crystal & symmetry & case & theory & result \\
\hline
nonacobalt octasulfide & I4/mmm & - & LDA & density of states within about 0.4 eV of the Fermi energy 0.452 states/eV per atom \\
BiSbNi2 & P-6m2 & - & PBEsol & density of states within about 0.4 eV of the Fermi energy 0.589 states/eV per atom; enthalpy of mixing ΔH_mix from the P63/mmc end members BiNi and SbNi 9.526 meV per atom \\
VTaNbC3 & P3m1 & - & r2SCAN+rVV10 & density of states within about 0.4 eV of the Fermi energy 0.418 states/eV per atom \\
Hf2ZrC3 & P2/m & - & PBE & density of states within about 0.4 eV of the Fermi energy 0.143 states/eV per atom \\
Au2Na & Fd-3m & neutral Au vacancy, 24-atom cell & r2SCAN+D3(BJ) & density of states within about 0.4 eV of the Fermi energy 0.251 states/eV per atom \\
molybdenum diphosphide & C2/m & - & revPBE & density of states within about 0.4 eV of the Fermi energy 0.274 states/eV per atom \\
ruthenium monoaluminide & P4/mmm & under -2.4% of biaxial strain in the (001) plane & AM05 & density of states within about 0.4 eV of the Fermi energy 0.706 states/eV per atom \\
tantalum(IV) selenide & - & point defect Cl_Se in a sheet, 7.14% Cl & LDA & density of states within about 0.4 eV of the Fermi energy 0.612 states/eV per atom \\